Simulation summary

Within r2SCAN, a hexagonal InPt2La(10-12) slab (space group P6_3/mmc, no. 194) is found to have a specific surface energy of 1.05 J/m².